Computed values

DFT (PBEsol) run on VH4O2BrCl [Cm] (remark: not the ground state; doubtful: the cell and its end members may not have kept one structure) finished: E_mix (ref. VH4O2Cl2 and VH4O2Br2, both C2/m) = 2.717 meV per atom
DFT (r2SCAN) run on MgYNS [P4/mmm, tetragonal] finished: harmonic mean of the directional hole effective masses = 0.382 mₑ